Simulation summary

| compound | space group | case | method | remark | result |
|---|---|---|---|---|---|
| neutral complex [Ta(C3H2O4)(OH)3(H2O)] in water | - | octahedral, singlet, ligand bound by 2 carboxyl O; ligand, in any protonation state: malonate | B3LYP-D4/C-PCM with 12 explicit outer waters | - | average Ta–O(carboxyl) bond length 2.059 angstrom; average Ta–OH bond length 1.918 angstrom; mean bond length ⟨Ta–O_w⟩ 2.209 angstrom; number of H-bonds donated to outer-shell waters 5; no. of H-bonds accepted from outer H₂O 6 |
| substitutional zirconium on an tungsten site in a-W2N | - | mean over sites | DFT (r2SCAN) | a learned potential made the glass | q_Bader(Zr) 1.39 e; Zr Bader volume 12.8 Å^3; local magnetic moment of Zr 0.0 Bohr magnetons; distance from Zr to its nearest neighbor 2.41 angstrom |
| gaseous CoF | - | name: cobalt monofluoride | r2SCAN-D4//ωB97X-D3(BJ) | a ground state's spin is unsure | electronic spin-state splitting E_quintet − E_triplet 0.18 eV |
| Si(001)/SiO2/Al2O3 stack on the silicon substrate | - | interface 2, the first interface of SiO2 with Al2O3 | HISS | one small model of the interface; the same calculation in HSE06 missed its lab check | hole barrier from the VBM of amorphous SiO2 to the VBM of amorphous Al2O3 (valence band offset) -0.50 eV; height of the amorphous Al2O3 conduction band edge above that of amorphous SiO2 -1.54 eV |
| Mn at the Σ5 (210)[001] symmetric tilt grain boundary in fcc Ir | - | substituting for Ir, 6.05 solute atoms per nm² | LDA + Landauer transport | the same calculation in r2SCAN missed its lab check on pure metals' clean boundaries; what a magnetic solute adds depends strongly on the functional; may not be converged | segregation-induced change in GB specific resistance 0.276 fΩ m²; specific resistance 0.719 fΩ m²; mean electron reflection probability 59.9 %; ballistic Landauer conductance per unit area 0.8326 ×10¹⁵ S/m² |
| (0001) face of bare ruthenium | - | ordered monolayer of the carboxylic acid C3H6O2 (R-COOH → RCOO* + ½ H2, R = ethyl) | BEEF-vdW on rev-vdW-DF2 geometries | not checked against measurements; a small difference, which magnifies errors | ΔE per added molecule (3.97 → 4.54 molecules/nm², ΔE < 0 favorable) -1.3 eV; ΔE per added molecule (4.54 → 5.29 molecules/nm², ΔE < 0 favorable) -0.6 eV |
| F on O's site in amorphous Ga-Zn oxide (Ga:Zn = 2:1) | - | at an O site originally bonded to Ga at 1.82 Å, Ga at 1.84 Å, Zn at 1.95 Å | DD-PBE0 | a learned potential made the glass; not checked against measurements; one site in one model; includes a lasting rearrangement of the glass | reaction energy ΔE for V_O (charge 0) + ½F2 → filled site (charge +1) with E_F at the conduction band minimum (negative if favourable) -3.62 eV; reaction energy ΔE for V_O (charge +2) + ½F2 → filled site (charge +1) with E_F at the conduction band minimum (negative if favourable) -5.80 eV |
| one Sn atom on free-standing monolayer 1H-MoS2 with one Mo vacancy | - | - | r2SCAN+rVV10 | not checked against measurements; leaving the opening costs more | trans-sheet penetration energy barrier measured from the deepest adsorption or binding site 2.05 eV |
| Cu substituting for Sc at the Σ5 (210)[001] symmetric tilt grain boundary in L12 Al3Sc | - | 2.68 solute atoms per nm² | PBEsol + Landauer transport | the same calculation in r2SCAN missed its lab check on pure metals' clean boundaries; may not be converged | segregation-induced change in GB specific resistance 0.74 fΩ m²; specific resistance 2.22 fΩ m²; mean electron reflection probability 56.2 %; ballistic Landauer conductance per unit area 0.2535 ×10¹⁵ S/m² |
| gas-phase dissociative electron attachment e⁻ + MeCH=NH → CH3CHN + H⁻ | - | parent molecule: ethanimine | r2SCAN-D4//ωB97X-D3(BJ) | not checked against measurements | thermodynamic threshold energy at 0 K 2.92 eV |
| C | Fd-3m | interstitial N, neutral, 1 unpaired electron, 1e20 defects/cm³ | r2SCAN + T-matrix and Boltzmann transport | this method missed its lab check; leaves out scattering by the defect's spin or reorientation | average defect scattering rate of 4 THz phonons from the force-constant difference alone 0.16 ns⁻¹; average defect scattering rate of 6 THz phonons from the force-constant difference alone 0.90 ns⁻¹; average defect scattering rate of 8 THz phonons from the force-constant difference alone 3.3 ns⁻¹; average defect scattering rate of 12 THz phonons from the force-constant difference alone 28 ns⁻¹; average defect scattering rate of 16 THz phonons from the force-constant difference alone 110 ns⁻¹; average defect scattering rate of 24 THz phonons from the force-constant difference alone 84 ns⁻¹ |
| low-density amorphous InGaZnO4 (5.53 g/cm³) | - | O atom (bonded to 1 Ga and 3 Zn; 3.52 Å from the defect) at interstitial H (charge +1; as a hydroxyl; nearest metals Zn at 2.5 Å, Ga at 2.5 Å, Zn at 2.5 Å, Ga at 2.7 Å and Zn at 3.0 Å) | HSE06 on r2SCAN geometries | such values missed their lab check; a learned potential made the glass | ¹⁷O quadrupole coupling constant (C_Q) -2.09 MHz |
| non-crystalline HfO2 with an areal fluorine density of 6.7 atoms nm⁻² | - | inhibitor layer of aniline (bound by aniline → aniline*), 1.19 nm² cell | optB88-vdW//r2SCAN+rVV10 | r2SCAN+rVV10 missed its lab check on layers' densities and losses; one patch of a glass that a learned potential made; the slab has a lower form | areal density at saturation (limit: no sites left, or further molecules bound more than 0.5 eV less strongly than the first) 3.3 molecules per nm² |
| boron- and fluorine-doped TiO2 anatase (1 B in place of titanium and 1 F in place of oxygen in 8 formula units) | - | lowest arrangement found, stress-free | HSE06 on r2SCAN+rVV10 geometries | the same calculation in r2SCAN+rVV10 missed its lab check; these methods wrongly put other TiO2 phases below rutile | energy relative to rutile -27.5 meV per formula unit |
| AlEt3 adsorbed on Si(111), with one H on each top Si atom | - | coverage 0.87 per nm², intact | r2SCAN+rVV10 | not checked against measurements; counts from the monomer, though the vapour can be largely dimers | E_slab+ads − E_slab − E_ads,free -0.56 eV |
| an O vacancy in amorphous Ga-Zn oxide (Ga:Zn = 1:5) | - | 150-atom sample no. 7 | HSE06 (relaxed in HSE06) + transition-state theory with r2SCAN prefactors | a learned potential made the glass; not checked against measurements; corrected for the glass's own relaxation | lg(D / cm² s⁻¹) at 100 °C, Fermi level at E_C, with trapping at charge 0 -21.2; lg(D / cm² s⁻¹) at 200 °C, Fermi level at E_C, with trapping at charge 0 -17.1; lg(D / cm² s⁻¹) at 300 °C, Fermi level at E_C, with trapping at charge 0 -14.4; lg(D / cm² s⁻¹) at 400 °C, Fermi level at E_C, with trapping at charge 0 -12.5 |
| nickel disilicide (NiSi2) | Fm-3m | (310) face | r2SCAN+rVV10//rev-vdW-DF2 | not checked against measurements | surface energy 1.72 J/m2 |
| V_O–Cl complex near the a-SiO2/a-InGaZnO4 interface | - | 1.2 Å into the amorphous InGaZnO4 from interface 2 | TASK | one site in one model; shallow levels aren't counted | stable defect charge from VBM to CBM of amorphous InGaZnO4 1 e |
| cyclo[CCHCHCHCHCH] adsorbed on Si-terminated tetragonal MoSi2(112) precovered with 16.9 Si per nm² | - | 1.24 nm² cell | rev-vdW-DF2 | the surface itself rearranges; the layer rearranges into a lower form than its reference; the layer has a lower arrangement that the search missed | net Bader charge of the adsorbate -0.69 e; change in surface work function after adsorption -0.41 eV; wavenumber of the stiffest harmonic adsorbate mode 3097 1/cm |
| surface reaction NH_ad → H_ad + N_ad on Rh(111) in the presence of 4.0 preadsorbed C per nm² | - | 1.01 nm² cell | optB88-vdW//rev-vdW-DF2 | not checked against measurements; the layer rearranges into a higher form than its reference, and a lower one may exist | ΔE of reaction with adsorbates at infinite separation 0.40 eV |
| O segregated at the Σ5 (310)[001] symmetric tilt grain boundary in fcc Al | - | one solute atom per 1.01 nm² | RPBE | only its sign in r2SCAN was checked against measurements | Rice-Wang change in work of separation per solute atom, solute left in its as-cleaved position (negative if embrittling) -0.21 eV |
| surface reaction CH3N(C)CH2C(ads) + O(ads) → CH3N(C)CHC(ads) + OH(ads) on Ni(111) | - | - | harmonic transition-state theory on RPBE//rev-vdW-DF2 | - | log10 of the forward rate constant in s⁻¹ at 200 °C, per site at unit coverages 1.2; log10 of the forward rate constant in s⁻¹ at 300 °C, per site at unit coverages 3.2; log10 of the forward rate constant in s⁻¹ at 400 °C, per site at unit coverages 4.7; common logarithm of the rate constant of the back reaction in s⁻¹ per site, at 300 °C and unit coverages 4.7 |
| gas-phase dissociative ionization e⁻ + GeMe2F2 → GeMeF2 + CH3⁺ + 2 e⁻ | - | - | CCSD(T)//ωB97X-D3(BJ) | not checked against measurements | thermodynamic threshold energy at 0 K 13.39 eV |
| zirconium(III) nitride (ZrN) | Fm-3m | shear displacement of 1/2[1-10] across the (110) slip plane, under 2% compressive biaxial strain in the plane | DFT (r2SCAN) | not checked against measurements | unstable SFE with out-of-plane relaxation only 1505 mJ/m²; position of the unstable stacking fault as a fraction of the slip vector (normal relaxation only) 0.39; peak restoring shear stress from the GSFE curve, normal-only relaxation 24.15 GPa |
| a-In–Ga–Zn–O with cation ratio In:Ga:Zn = 1:3:6 | - | 12 O atoms (those within 4 Å of the defect) at an O vacancy holding one H (charge +1; as H on metal; the missing O was bonded to 1 In, 1 Ga and 1 Zn; nearest metals Ga at 2.0 Å, Zn at 2.3 Å, In at 2.7 Å, Zn at 3.3 Å and Zn at 3.5 Å) | DFT (r2SCAN) | not checked against measurements; a learned potential made the glass; includes a lasting rearrangement of the glass; without the cell's charged background, about 0.2 eV higher per unit of positive charge | mean initial-state O 1s core-level shift (CLS) in binding energy vs. the same atoms without the defect 0.13 eV |
| amorphous WO3 slab with a surface OH density of 4.1 per nm², modeling the native oxide on tungsten | - | MoO2Cl2 adsorbed on a full inhibitor layer of (dimethylamino)trimethylsilane (bound by SiMe3(NMe2) + H* → SiC3H9* + C2H7N; 2.7 per nm²), 1.46 nm² cell | optB88-vdW//r2SCAN+rVV10 | not checked against measurements; one patch of a glass that a learned potential made | energy change on adsorption of the intact molecule (negative if bound) -0.53 eV |
| cobalt metal (Co) | Fm-3m | O interstitial defect, 108-site supercell | DFT (r2SCAN) | not checked against measurements; r2SCAN overstates cobalt's moment | site preference energy over off-center O in a vacant Co site (any replaced atom returned to the bulk) 0.71 eV |
| a free-standing (001) film of 6 cation layers cut from monoclinic (P21/c) ZrO2 | - | 1×2 cell, bare | r2SCAN+rVV10 | not checked against measurements; the k-mesh can miss a band edge | electron affinity E_vac − E_C (bulk E_C, avg. of both faces) 3.77 eV |
| zinc-blende gallium monoarsenide | - | C interstitial defect, charge +1, spin 1/2, about C2v symmetry, nucleus: As with 4 Ga at 2.43 to 2.46 Å, 5.55 Å from the atom with the most spin, mean of 4 alike | r2SCAN on HSE06 geometries | the isotropic part lacks core polarization; in a test radical the isotropic part was over 25% off the all-electron value | A_iso(⁷⁵As) 20.4 MHz; axial hyperfine interaction parameter b for ⁷⁵As (where A∥ = a + 2b) 4.49 MHz |
| the gas-phase ion-pair formation e⁻ + Nb(OMe)2 → Nb(OMe)⁺ + OCH3⁻ + e⁻ | - | - | CCSD(T)//ωB97X-D3(BJ) | not checked against measurements | thermodynamic threshold energy at 0 K 9.89 eV |
| Mg-Ge co-doped wurtzite GaN with 16.7% Mg and 16.7% Ge on the cation sites | - | stress-free, one quasi-random Ga32Mg8Ge8N48 cell | hybrid DFT (HSE06) | not checked against measurements | electromechanical coupling coefficient k_t² 2.2 % |
| O_i defect in amorphous In-Ga-Zn oxide, cation ratio In:Ga:Zn = 2:1:2 | - | at a site where it rests at charge 0 as a peroxide ion, with O bonded to Zn at 1.94 Å, Zn at 1.95 Å, and O bonded to Ga at 1.90 Å, Zn at 2.10 Å, Fermi level at the conduction band minimum, against ½O2 | DD-PBE0 | a learned potential made the glass; not checked against measurements, and a related check on crystals missed; one site in one model | energy required to form the defect in charge state 0 0.74 eV; energy required to form the defect in charge state -2 -1.31 eV |